DFT results

| Compound | Space group | System | Theory | Result | experiment |
|---|---|---|---|---|---|
| wurtzite BP | P63mc | Si substituting for P, 1 in 18 | GGA-PBE | lattice constant a 3.201 Å; lattice constant c 5.321 Å; mean distance from the doped site to its 4 nearest neighbours 2.023 Å; change in volume per atom 0.324 % | - |
| trigonal ordered ZnS₀.₈₇₅Se₀.₁₂₅ | P3m1 | phosphorus-for-sulfur substitution (site 6 of 7), 1/21 substitution | LDA | lattice constant a 3.765 Å; lattice constant c 24.79 Å; mean distance from the doped site to its 4 nearest neighbours 2.270 Å; change in volume per atom -0.027 % | - |
| cubic SrSnO₃ | Pm-3m | - | GGA-PBE | lattice constant a 4.101 Å; density 6.123 g/cm³; mean distance to the nearest neighbour 2.220 Å; mean distance from Sn to its 6 nearest neighbours 2.051 Å | SrSnO3 (orthorhombic, Pnma): density 6.56 g/cm³ (powder, X-ray density) |
| rhombohedral MgZn₂O₃ | R3 | tin-for-zinc substitution (site 2 of 2), 1/8 substitution | r²SCAN | lattice constant a 5.684 Å; lattice constant c 15.82 Å; mean distance from the doped site to its 4 nearest neighbours 2.289 Å; change in volume per atom 3.829 % | - |